Computed values

Crystal; Space group; Theory; Result; experiment
CoZr2P; P21/m, no. 11; r2SCAN+rVV10; "density 6.83 g/cm³; energy above competing phases 12 meV/atom; cohesive energy 6.10 eV/atom; states at Fermi level 0.67 per eV per atom"; -
Zn4Cu7Ge; P1, no. 1; r2SCAN; "density 8.67 g/cm³; energy above competing phases 32 meV/atom; cohesive energy 3.14 eV/atom; states at Fermi level 0.26 per eV per atom"; -
CoS; F-43m, no. 216; r2SCAN; "density 4.27 g/cm³; cohesive energy 4.35 eV/atom"; CoS (P63/mmc): density = 5.95 g/cm³, cohesive energy = 805 kJ/mol (heats of formation)
CsPr(CO3)2; C2/c; r2SCAN+rVV10; "density 4.31 g/cm³; energy above competing phases 16 meV/atom"; -
Ba2Cd2P2O11Te; P21/c, no. 14; r2SCAN; "density 5.06 g/cm³; energy above competing phases 20 meV/atom; cohesive energy 4.92 eV/atom"; -
HgMgSi2As4; I-4, no. 82; r2SCAN+rVV10; "density 5.15 g/cm³; energy above competing phases 18 meV/atom; cohesive energy 3.28 eV/atom"; -
Al3Fe4; I4/mmm, no. 139; r2SCAN; "density 5.79 g/cm³; energy above competing phases 55 meV/atom; cohesive energy 4.39 eV/atom; states at Fermi level 0.39 per eV per atom"; -
BiCs3Se3; P213, no. 198; r2SCAN; "density 4.55 g/cm³; energy above competing phases -80 meV/atom; cohesive energy 2.85 eV/atom"; -
Sc3S; Cmcm; r2SCAN; "density 3.47 g/cm³; energy above competing phases 71 meV/atom; cohesive energy 4.75 eV/atom; states at Fermi level 0.71 per eV per atom"; -
CaV4O10; Pmm2; r2SCAN+U; "density 3.45 g/cm³; energy above competing phases 39 meV/atom"; -
Mn13Ge2; P-1, no. 2; PBEsol; "density 8.74 g/cm³; energy above competing phases 78 meV/atom; states at Fermi level 1.06 per eV per atom"; -
Pd2DySi2; I4/mmm, no. 139; r2SCAN; "density 8.48 g/cm³; energy above competing phases -68 meV/atom; states at Fermi level 0.42 per eV per atom"; -
K2Pt3Te4; Fmmm; r2SCAN+rVV10; "density 7.39 g/cm³; energy above competing phases 53 meV/atom; cohesive energy 3.99 eV/atom"; -
α-LaB3O6; -; r2SCAN+rVV10; "density 4.25 g/cm³; energy above competing phases 20 meV/atom; cohesive energy 7.04 eV/atom"; density = 4.18 g/cm³ (monoclinic, single crystal)
Sn4CaTe5; I4/mmm, no. 139; r2SCAN+rVV10; "density 5.97 g/cm³; energy above competing phases 10 meV/atom; cohesive energy 3.43 eV/atom"; -
Pb3Te2Br2; R-3m, no. 166; vdW-DF-cx; "density 7.14 g/cm³; energy above competing phases 27 meV/atom"; -